First-principles data

Sn(OMe)4 adsorbed on α-cristobalite SiO2(101) with 4.9 single silanols per nm², adsorbed without dissociation, 0.61/nm² by r2SCAN+rVV10 -> shortest bond from adsorbate Sn to surface O 2.30 Å, shortest hydrogen bond donated by surface O-H groups, H···O distance 1.60 Å, largest-magnitude change in Sn-O bond length on adsorption (signed) 0.050 Å
Sn(NMe2)4 adsorbed on hydroxylated anatase TiO2(001), with 4.7 terminal OH per nm², coverage 0.78 per nm², intact by r2SCAN+rVV10 (remark: the real surface's reconstruction is left out) -> shortest bond from adsorbate Sn to surface O 2.22 Å, shortest bond from adsorbate N to surface Ti 2.18 Å, largest-magnitude change in Sn-N bond length on adsorption (signed) 0.136 Å, largest-magnitude change in C-N bond length on adsorption (signed) 0.029 Å, largest-magnitude change in C-H bond length on adsorption (signed) -0.014 Å
adsorption system of SnCl2 on hydroxylated Al2O3(0001) (α phase), 15.3 bridging OH nm^-2, adsorbed without dissociation, 0.73/nm² by r2SCAN+rVV10 -> shortest bond from adsorbate Sn to surface O 2.24 Å, shortest hydrogen bond donated by surface O-H groups, H···Cl distance 2.09 Å, largest-magnitude change in Sn-Cl bond length on adsorption (signed) 0.239 Å